Simulation summary

a single Mn adatom on Ta(110) under 3% of biaxial tension; transition-state theory on PBEsol with r2SCAN+rVV10's prefactor (remark: not checked against measurements); adatom hop rate per path along the easy diffusion direction at 25 °C 61000 s⁻¹; adatom hop rate per path along the easy diffusion direction at 100 °C 2.1e+06 s⁻¹; adatom hop rate per path along the easy diffusion direction at 250 °C 1.2e+08 s⁻¹; adatom hop rate per path along the easy diffusion direction at 400 °C 1.1e+09 s⁻¹
single Ag atom adsorbed on Cu(111) at a biaxial strain of −1.5%; transition-state theory on PBEsol with r2SCAN+rVV10's prefactor (remark: not checked against measurements; only a scale, as the barrier is under 3 kT); adatom hop rate per path along the easy diffusion direction at 25 °C 2.7e+11 s⁻¹; adatom hop rate per path along the easy diffusion direction at 100 °C 3.6e+11 s⁻¹; adatom hop rate per path along the easy diffusion direction at 250 °C 5.1e+11 s⁻¹; adatom hop rate per path along the easy diffusion direction at 400 °C 6.2e+11 s⁻¹
a single Al adatom on Mo(110) under 3% of biaxial compression; transition-state theory on RPBE with r2SCAN+rVV10's prefactor (remark: not checked against measurements); adatom hop rate per path along the easy diffusion direction at 25 °C 200000 s⁻¹; adatom hop rate per path along the easy diffusion direction at 100 °C 6e+06 s⁻¹; adatom hop rate per path along the easy diffusion direction at 250 °C 2.9e+08 s⁻¹; adatom hop rate per path along the easy diffusion direction at 400 °C 2.5e+09 s⁻¹
single Mo adatom on Al(111) with 0.25 ML Ti substituted into the top layer; transition-state theory on PBEsol with r2SCAN+rVV10's prefactor (remark: not checked against measurements; the added element's arrangement is assumed); adatom hop rate per path along the easy diffusion direction at 25 °C 7.3e-05 s⁻¹; adatom hop rate per path along the easy diffusion direction at 100 °C 0.17 s⁻¹; adatom hop rate per path along the easy diffusion direction at 250 °C 1100 s⁻¹; adatom hop rate per path along the easy diffusion direction at 400 °C 150000 s⁻¹
a single Ta adatom on bare Ge(100), with buckled dimers (p(2×2)); transition-state theory on PBEsol with r2SCAN+rVV10's prefactor (remark: the same calculation in r2SCAN+rVV10 missed its lab check on barriers; it lies within the top layers, so is no ordinary adatom; assumes that the spin changes freely along the path); adatom hop rate per path along the easy diffusion direction at 25 °C 3.3e-32 s⁻¹; adatom hop rate per path along the easy diffusion direction at 100 °C 2.6e-23 s⁻¹; adatom hop rate per path along the easy diffusion direction at 250 °C 3.6e-13 s⁻¹; adatom hop rate per path along the easy diffusion direction at 400 °C 1.5e-07 s⁻¹
isolated Cu adatom on Ag(110); transition-state theory on RPBE with r2SCAN+rVV10's prefactor (remark: the same calculation in r2SCAN+rVV10 missed its lab check on barriers); adatom hop rate per path along the easy diffusion direction at 25 °C 2.9e+08 s⁻¹; adatom hop rate per path along the easy diffusion direction at 100 °C 1.7e+09 s⁻¹; adatom hop rate per path along the easy diffusion direction at 250 °C 1.4e+10 s⁻¹; adatom hop rate per path along the easy diffusion direction at 400 °C 4.2e+10 s⁻¹
a single Si adatom on Pt(111); transition-state theory on PBEsol with r2SCAN+rVV10's prefactor (remark: the same calculation in r2SCAN+rVV10 missed its lab check on barriers); adatom hop rate per path along the easy diffusion direction at 25 °C 8.6e+06 s⁻¹; adatom hop rate per path along the easy diffusion direction at 100 °C 1.3e+08 s⁻¹; adatom hop rate per path along the easy diffusion direction at 250 °C 2.7e+09 s⁻¹; adatom hop rate per path along the easy diffusion direction at 400 °C 1.4e+10 s⁻¹
isolated Bi adatom on Ti(0001); transition-state theory on r2SCAN+rVV10 with PBEsol's prefactor (remark: this method missed its lab check on barriers; only a scale, as the barrier is under 3 kT); adatom hop rate per path along the easy diffusion direction at 25 °C 1.7e+11 s⁻¹; adatom hop rate per path along the easy diffusion direction at 100 °C 2.4e+11 s⁻¹; adatom hop rate per path along the easy diffusion direction at 250 °C 3.8e+11 s⁻¹; adatom hop rate per path along the easy diffusion direction at 400 °C 4.8e+11 s⁻¹
single Zr atom adsorbed on monolayer MoSe2; transition-state theory on rev-vdW-DF2 with r2SCAN+rVV10's prefactor (remark: the same calculation in r2SCAN+rVV10 missed its lab check on barriers; a closer site of lower spin may have been missed; the adatom is metastable, as it's lower once it enters or rearranges the surface); adatom hop rate per path along the easy diffusion direction at 25 °C 990 s⁻¹; adatom hop rate per path along the easy diffusion direction at 100 °C 100000 s⁻¹; adatom hop rate per path along the easy diffusion direction at 250 °C 1.9e+07 s⁻¹; adatom hop rate per path along the easy diffusion direction at 400 °C 3.5e+08 s⁻¹
isolated Pb adatom on Ru(10-10); transition-state theory on PBEsol (remark: the same calculation in r2SCAN+rVV10 missed its lab check on barriers); adatom hop rate per path along the easy diffusion direction at 25 °C 1.3e+09 s⁻¹; adatom hop rate per path along the easy diffusion direction at 100 °C 5.6e+09 s⁻¹; adatom hop rate per path along the easy diffusion direction at 250 °C 2.9e+10 s⁻¹; adatom hop rate per path along the easy diffusion direction at 400 °C 7.3e+10 s⁻¹
single Na adatom on unpassivated Ti-terminated TiN(111); transition-state theory on RPBE (remark: the same calculation in r2SCAN+rVV10 missed its lab check on barriers; a barrier under about 0.01 eV isn't resolved; the search for paths was incomplete; a saddle lies slightly off the traced path; the program warned about an electronic state; the slab's magnetism may be an artefact; the prefactor is assumed, and may be tenfold off; only a scale, as the barrier is under 3 kT); adatom hop rate per path along the easy diffusion direction at 25 °C 4.6e+12 s⁻¹; adatom hop rate per path along the easy diffusion direction at 100 °C 6.1e+12 s⁻¹; adatom hop rate per path along the easy diffusion direction at 250 °C 9.1e+12 s⁻¹; adatom hop rate per path along the easy diffusion direction at 400 °C 1.2e+13 s⁻¹
isolated Na adatom on Au(111); transition-state theory on RPBE with r2SCAN+rVV10's prefactor (remark: the same calculation in r2SCAN+rVV10 missed its lab check on barriers; only a scale, as the barrier is under 3 kT); adatom hop rate per path along the easy diffusion direction at 25 °C 6.6e+11 s⁻¹; adatom hop rate per path along the easy diffusion direction at 100 °C 7.8e+11 s⁻¹; adatom hop rate per path along the easy diffusion direction at 250 °C 9.3e+11 s⁻¹; adatom hop rate per path along the easy diffusion direction at 400 °C 1e+12 s⁻¹
a single Al adatom on Rh(110); transition-state theory on PBEsol (remark: the same calculation in r2SCAN+rVV10 missed its lab check on barriers); adatom hop rate per path along the easy diffusion direction at 25 °C 3.9e+07 s⁻¹; adatom hop rate per path along the easy diffusion direction at 100 °C 3.8e+08 s⁻¹; adatom hop rate per path along the easy diffusion direction at 250 °C 5e+09 s⁻¹; adatom hop rate per path along the easy diffusion direction at 400 °C 2.1e+10 s⁻¹
a single Cl adatom on Os(0001); transition-state theory on PBEsol with r2SCAN+rVV10's prefactor (remark: the same calculation in r2SCAN+rVV10 missed its lab check on barriers); adatom hop rate per path along the easy diffusion direction at 25 °C 3.7e+08 s⁻¹; adatom hop rate per path along the easy diffusion direction at 100 °C 2.3e+09 s⁻¹; adatom hop rate per path along the easy diffusion direction at 250 °C 1.9e+10 s⁻¹; adatom hop rate per path along the easy diffusion direction at 400 °C 6.2e+10 s⁻¹
a single F adatom on monolayer 1T-PtSe2; transition-state theory on PBEsol with r2SCAN+rVV10's prefactor (remark: the same calculation in r2SCAN+rVV10 missed its lab check on barriers); adatom hop rate per path along the easy diffusion direction at 25 °C 5.8e+08 s⁻¹; adatom hop rate per path along the easy diffusion direction at 100 °C 3.7e+09 s⁻¹; adatom hop rate per path along the easy diffusion direction at 250 °C 3.1e+10 s⁻¹; adatom hop rate per path along the easy diffusion direction at 400 °C 1e+11 s⁻¹
single Mn adatom on diamond(111) passivated by one H per top-layer C atom; transition-state theory on r2SCAN+rVV10 (remark: this method missed its lab check on barriers; the search for paths was incomplete; a saddle lies slightly off the traced path; the prefactor is assumed, and may be tenfold off; only a scale, as the barrier is under 3 kT); adatom hop rate per path along the easy diffusion direction at 25 °C 5.5e+12 s⁻¹; adatom hop rate per path along the easy diffusion direction at 100 °C 7.1e+12 s⁻¹; adatom hop rate per path along the easy diffusion direction at 250 °C 1e+13 s⁻¹; adatom hop rate per path along the easy diffusion direction at 400 °C 1.3e+13 s⁻¹